| Compound | Space group | Method | Result |
|---|---|---|---|
| melilite-type MnBa2Si2O7 | - | r²SCAN+U | energy of formation -3.13 eV per atom |
| ordered Sr0.5Ca0.5As | P-62m | r²SCAN+rVV10 and r²SCAN | largest shear thickness coupling k2 0.6 %; largest clamped film e31f 0.16 C/m²; largest harvesting figure 0.29 GPa |
| CoZnLa2O6 | R-3 | r²SCAN+U | energy above hull 0.0 meV/atom; density 7.13 g/cm³ |
| La2Ba2Se5 | Cmce | r²SCAN+rVV10 and r²SCAN | electron Frohlich coupling 2.33; electron polaron binding 54 meV; electron polaron mass 1.5 m_e; mean longitudinal polar phonon 23 meV |